DFT results

Within r2SCAN, brittle cleavage parallel to the (001) crystallographic plane of PdSi (palladium monosilicide) (Pnma) (MnP-type structure, axes b < a < c, with a stepped cut in a cell of 6.56 × 6.56 Å at 116°) (remark: not checked against measurements) is found to have a relaxed work of separation W_sep for the lowest-energy structure found with r2SCAN (both surfaces combined) of 2.62 J m-2.
Within PBEsol on rescaled r²SCAN geometries, brittle cleavage parallel to the (001) crystallographic plane of PtSi (platinum silicide) (Pnma) (MnP-type structure, axes b < a < c, cut between atomic planes 0.98 Å apart, with Si outermost on both sides, reconstructed in a cell of 5.61 × 7.22 Å) (remark: not checked against measurements; in r2SCAN the structure is unstable, or nearly so, even before it's strained) is found to have a relaxed work of separation W_sep for the lowest-energy structure found with r2SCAN (both surfaces combined) of 3.11 J m-2.
Within r²SCAN+rVV10 on r²SCAN geometries, cleavage on the (210) plane of Ir (Fm-3m) (with a stepped cut in a cell of 4.71 × 7.19 Å at 77°) (remark: not checked against measurements) is found to have a relaxed work of separation W_sep for the lowest-energy structure found with r2SCAN (both surfaces combined) of 7.43 J m-2.
Brittle cleavage parallel to the (100) crystallographic plane of IrO2 (iridium oxide) (P4_2/mnm) (rutile-type structure, cut between atomic planes 0.53 Å apart, with O outermost on both sides) was studied in PBEsol on rescaled r²SCAN geometries (remark: not checked against measurements; may be of another magnetic state), where its work of cleavage into two relaxed (1×1) surfaces equals 4.53 J m-2, its ideal work of separation W_sep to create two unrelaxed surfaces equals 4.88 J m-2 and its peak cohesive stress in unrelaxed cleavage, approximated by the stress at r2SCAN's peak-stress opening equals 42.8 GPa.
Within r²SCAN+rVV10 on r²SCAN geometries, cleavage on the (0001) plane of VSi2 (P6222) (C40 structure, cut between atomic planes 2.11 Å apart, with V and Si outermost on both sides) (remark: not checked against measurements; r2SCAN probably overstates the clean faces' magnetism) is found to have a work of cleavage into two relaxed (1×1) surfaces of 4.68 J m-2, an ideal work of separation W_sep to create two unrelaxed surfaces of 4.79 J m-2 and a peak cohesive stress in unrelaxed cleavage, approximated by the stress at r2SCAN's peak-stress opening of 40.0 GPa.
Within RPBE on rescaled r²SCAN geometries, cleavage on the (100) plane of NiGa (Pm-3m) (cut between atomic planes 1.44 Å apart, with Ga outermost on one side and Ni on the other) (remark: not checked against measurements; may be of another magnetic state) is found to have a work of cleavage into two relaxed (1×1) surfaces of 3.09 J m-2, an ideal work of separation W_sep to create two unrelaxed surfaces of 3.30 J m-2 and a peak cohesive stress in unrelaxed cleavage, approximated by the stress at r2SCAN's peak-stress opening of 18.9 GPa.
Within PBEsol on rescaled r²SCAN geometries, brittle cleavage parallel to the (111) crystallographic plane of AlN (aluminum nitride) (F-43m) (with a stepped cut in a cell of 6.18 × 6.18 Å at 60°) (remark: not checked against measurements; may depend on the slab's thickness) is found to have a relaxed work of separation W_sep for the lowest-energy structure found with r2SCAN (both surfaces combined) of 5.76 J m-2.
(100) cleavage with V replacing Mo atoms at the fracture plane in Mo (molybdenum) (Im-3m) (2.52 V per nm² or 1 per 4 primitive cells of the plane, neutral cell, cut between atomic planes 1.58 Å apart) was studied in r²SCAN+rVV10 on r²SCAN geometries (remark: not checked against measurements; r2SCAN probably overstates the clean faces' magnetism), where its energy per unit cross-sectional area to cleave into two relaxed surfaces equals 7.48 J m-2.
Within RPBE on rescaled r²SCAN geometries, decohesion at a (111) layer of sulfur atoms substituting for copper in Cu (copper) (Fm-3m) (18.09 S per nm² or 1 per primitive cell of the plane, neutral cell, cut between atomic planes 2.06 Å apart) (remark: not checked against measurements) is found to have an energy per unit cross-sectional area to cleave into two relaxed surfaces of 0.382 J m-2.
Brittle cleavage parallel to the (100) crystallographic plane of HfO2 (hafnium oxide) (Pca2_1) (polar orthorhombic structure, axes b < c < a, cut between atomic planes 0.17 Å apart, with O outermost on both sides) was studied in r²SCAN+rVV10 on r²SCAN geometries (remark: not checked against measurements; may depend on the slab's thickness; not fully relaxed), where its work of cleavage into two relaxed (1×1) surfaces equals 3.99 J m-2.
Cleavage on the (101) plane of RuO2 (P42/mnm) (rutile-type structure, cut between atomic planes 0.99 Å apart, with O outermost on both sides) was studied in PBEsol on rescaled r²SCAN geometries (remark: not checked against measurements), where its work of cleavage into two relaxed (1×1) surfaces equals 3.02 J m-2.
Brittle cleavage parallel to the (010) crystallographic plane of P (phosphorus) (Cmce) (black-phosphorus-type structure, axes a < c < b, cut between atomic planes 3.22 Å apart) was studied in optB88-vdW on rescaled r²SCAN+rVV10 geometries (remark: not checked against measurements), where its work of cleavage into two relaxed (1×1) surfaces equals 0.485 J m-2, its ideal work of separation W_sep to create two unrelaxed surfaces equals 0.481 J m-2 and its peak traction for rigid separation, estimated at the r2SCAN+rVV10 peak opening equals 2.16 GPa.
Within r²SCAN+rVV10 on r²SCAN geometries, brittle cleavage parallel to the (010) crystallographic plane of TiSi (titanium monosilicide) (Pnma) (FeB-type structure, axes b < c < a, cut between atomic planes 1.82 Å apart, with Ti and Si outermost on both sides) (remark: not checked against measurements) is found to have a work of cleavage into two relaxed (1×1) surfaces of 4.48 J m-2, an ideal work of separation W_sep to create two unrelaxed surfaces of 4.90 J m-2 and a peak cohesive stress in unrelaxed cleavage, approximated by the stress at r2SCAN's peak-stress opening of 34.6 GPa.